formula  system  functional  remark  result
near-interface N_O with added H in a-SiO2/a-InGaZnO4 (model 2)  6.4 Å from interface 1 on the amorphous InGaZnO4 side  HSE06  one site in one model; a metastable level; the glass itself may hold the carrier; this method missed its lab check  E_t − E_v (+2/+1), a-InGaZnO4 0.66 eV
Ga-site Al near the a-HfO2/a-InGaZnO4 interface  2.9 Å from interface 1 on the amorphous InGaZnO4 side  HISS  one site in one model; a metastable level in HSE06; the same calculation in HSE06 missed its lab check  E_t − E_v (+1/0), a-InGaZnO4 1.33 eV
O-site N near the a-Al2O3/a-InGaZnO4 interface  2.7 Å from interface 2 in a-InGaZnO4, coordinated by 1 Ga, 2 In and 1 Zn  HISS  one site in one model; the defect moves or rebonds away from this site; not converged with the cell's size; an unsure charge correction; the same calculation in HSE06 missed its lab check  E_t − E_v (+5/+4), a-InGaZnO4 1.63 eV